We ran HSE06 hybrid DFT on Ba$_3$GeS$_5$ (Pnma) and found that its calculated E$_g$^dir is 3.27 eV and its calculated band gap with SOC is 3.16 eV. When it is measured, the band gap is 3.0 eV (orthorhombic, single crystal). We ran HSE06 hybrid DFT on CeS2Cl2 (C2/m) and found that its calculated E$_g$^dir is 1.63 eV and its calculated band gap with SOC is 1.50 eV. We ran r2SCAN meta-GGA on BaAcNpO6 (P-31c) and found that its calculated E$_g$^dir is 1.41 eV and its calculated band gap with SOC is 1.12 eV. When FeMgSiO$_4$ (Pnma) is calculated with HSE06 hybrid DFT, the calculated E$_g$^dir is 3.58 eV. When Cs3AgTe2O8 (P-3m1) is calculated with HSE06 hybrid DFT, the calculated E$_g$^dir is 3.36 eV, the calculated band gap with SOC is 3.28 eV and the calculated smallest direct gap including spin–orbit coupling (SOC) is 3.31 eV. We ran r2SCAN+U on TiMnBi$_2$O$_6$ (Pm) and found that its calculated E$_g$^dir is 1.80 eV and its calculated band gap with SOC is 1.50 eV. We ran HSE06 hybrid DFT on C$_{13}$H$_8$N$_2$OTe (C2) and found that its calculated E$_g$^dir is 2.01 eV, its calculated band gap with SOC is 1.98 eV and its calculated smallest direct gap including spin–orbit coupling (SOC) is 2.02 eV. When AlInMnS$_4$ (I$\bar{4}$) is calculated with HSE06 hybrid DFT, the calculated E$_g$^dir is 3.28 eV. When WCs$_2$F$_6$ (P$\bar{3}$m1) is calculated with HSE06 hybrid DFT, the calculated E$_g$^dir is 2.07 eV. We ran GW (G0W0 from r2SCAN) on ordered Mg$_{0.5}$Cd$_{0.5}$S (R3m) and found that its calculated E$_g$^dir is 3.47 eV, its quasiparticle weight at the valence band maximum is 0.78, its quasiparticle weight at the conduction band minimum is 0.82, its calculated band gap with SOC is 3.45 eV and its calculated smallest direct gap including spin–orbit coupling (SOC) is 3.45 eV. When C$_5$H$_{10}$ (P2$_1$/c) is calculated with HSE06 hybrid DFT, the calculated E$_g$^dir is 8.37 eV and the calculated band gap with SOC is 8.20 eV. We ran HSE06 hybrid DFT on PaRb$_2$CsO$_4$ (C2/m) and found that its calculated E$_g$^dir is 4.28 eV, its calculated band gap with SOC is 4.09 eV and its calculated smallest direct gap including spin–orbit coupling (SOC) is 4.14 eV. When ReCuO$_4$ (I4$_1$cd) is calculated with r2SCAN meta-GGA, the calculated E$_g$^dir is 1.64 eV and the calculated band gap with SOC is 1.56 eV. When Cs2CeCu2Se4 (C2/m) is calculated with r2SCAN+rVV10, the calculated E$_g$^dir is 0.34 eV. When MoTbB$_4$ (Pbam) is calculated with GW (G0W0 from HSE06) (remark: 4f levels left out), the calculated E$_g$^dir is 0.55 eV, the quasiparticle weight at the valence band maximum is 0.77 and the quasiparticle weight at the conduction band minimum is 0.79. When CdHgAsBr (Pmma) is calculated with HSE06 hybrid DFT, the calculated E$_g$^dir is 2.02 eV, the calculated band gap with SOC is 2.02 eV and the calculated smallest direct gap including spin–orbit coupling (SOC) is 2.03 eV.